Simulation summary

Compound	System	Theory	Remark	Result
bare C54-TiSi2(001)	F atom (bonded to C, and to Ti of the surface) of intact adsorbed CH3F, coverage 0.64 per nm²	PBEsol ΔSCF on r²SCAN+rVV10 geometries	its lab check passed, but had no case like this; the thin slab distorts; the surface is metastable, as it has a lower form	F 1s core-level binding energy relative to E_F (calibrated against one experimental peak) 687.65 eV
the reaction Mo(NH2)(PF3)4* → Mo(NH2)(PF3)3* + PF3* on Mo/N-terminated β-Mo2N(001)	-	harmonic transition-state theory on r²SCAN+rVV10//rev-vdW-DF2	the same calculation in rev-vdW-DF2 missed its lab check on barriers; only an estimate, as no saddle converged	log10(k_f/s⁻¹) at 200 °C 11.2; log10(k_f/s⁻¹) at 300 °C 11.5; log10(k_f/s⁻¹) at 400 °C 11.7; log10 of the reverse rate coefficient in s⁻¹ per surface site at 300 °C, for unit coverages of the reacting species 3.9
elementary step AlH(CH₃)₂* → Al(CH₃)₂* + H* on the Al/Ni-terminated NiAl(110) surface precovered by 3.0 Me-amd nm⁻²	1.64 nm² cell, Me-amd: N,N'-dimethylacetamidinate	optB88-vdW//rev-vdW-DF2	the same calculation in rev-vdW-DF2 missed its lab check on clean surfaces' barriers; the clean surface's cell may differ in width	ΔE_a,app (covered − clean), with gas-phase reference states 0.75 eV
aluminium nitride	substitutional boron impurity at the aluminum site next to a substitutional beryllium impurity at the aluminum site (BAl–BeAl), charge state -1	r²SCAN	such values missed their lab check	initial-state shift in N 1s core-electron binding energy (ΔCEBE) from its perfect-crystal value, for a single atom 1.0 Å from the defect center -0.55 eV; initial-state N 1s core-level binding-energy shift relative to the perfect crystal (single atom 2.3 Å from the defect center, lower value of the 2 inequivalent sites at that distance) -0.24 eV; initial-state ΔE_B(N 1s) w.r.t. perfect crystal (one atom at r = 2.3 Å from defect center, higher-valued of 2 site types at this r) -0.16 eV; mean initial-state N 1s binding energy shift of 2 atoms at 2.4 Å from the defect centre, relative to the pristine crystal -0.94 eV; initial-state shift in N 1s core-electron binding energy (ΔCEBE) from its perfect-crystal value, for a single atom 3.1 Å from the defect center -0.14 eV; initial-state shift in N 1s core-electron binding energy (ΔCEBE) from its perfect-crystal value, for a single atom 3.2 Å from the defect center -0.82 eV